Simulation summary

SbBP2 [P3m1], pressure: 1.5 GPa; rev-vdW-DF2; electronic DOS in a window of about ±0.4 eV centered on the Fermi energy 0.283 states/eV per atom
RuCoPt2Si8 [P2/m], pressure: 2.5 GPa; r²SCAN; electronic DOS in a window of about ±0.4 eV centered on the Fermi energy 0.264 states/eV per atom
SbNb2BiO10 [Pm]; GGA-PBEsol (remark: doubtful); electronic DOS in a window of about ±0.4 eV centered on the Fermi energy 0.210 states/eV per atom
HfZrMo2O8 [C222]; GGA-PBEsol; electronic DOS in a window of about ±0.4 eV centered on the Fermi energy 0.347 states/eV per atom; electron spin polarization in an energy window around EF 69.53 %; maximum local spin moment 1.403 μB